Calculated properties

Q: What does r2SCAN+SOC give for rhombohedral Ba<sub>2</sub>AgSi (space group #160)?
A: The electronic density of states near the Fermi level (within about 0.2 eV) is 0.552 states/eV per atom and the avg. Fermi velocity v<sub>F</sub> is 3.137 10⁵ m/s.

Q: What does HSE06 give for the hexagonal IrB (11-20) surface (space group #187) (4.5 Å thin film) (remark: doubtful: it includes the strain energy of another functional's geometry)?
A: The E<sub>surf</sub> is 2.48 J m⁻².

Task: estimate the r2SCAN result for La2Ru2Cd (space group Immm).
Answer: atomic volume 23.1 Å³/atom

Task: estimate the PBEsol result for orthorhombic TaNbN<sub>2</sub> (space group #44).
Answer: conduction-band effective mass 0.45 m_0

Q: What does MACE-MPA-0 (machine-learned potential) give for SrEu2Ag6Si6 (space group Fmmm)?
A: The aggregate shear-wave velocity V<sub>S</sub> is 2.370 km s⁻¹ and the elastic Debye temperature θ<sub>D</sub> is 288.8 K.

Task: estimate the rev-vdW-DF2 result for a free-standing 2D crystal of monoclinic SnWMoS<sub>6</sub> (space group #8) (2 monolayers).
Answer: conduction-band effective mass 1.51 m_0

Q: What does PBEsol give for Al substituting for Sn (next to 6 In and 6 Sn) in In7Sn5 (space group Pmm2) (10% Al) (remark: doubtful)?
A: The electronic density of states near the Fermi level (within about 0.4 eV) is 0.424 states/eV per atom.

Q: What does r2SCAN give for the alpha-Na<sub>2</sub>UO<sub>4</sub> (100) surface (8.5 Å thin film)?
A: The CBM depth below vacuum is 4.16 eV.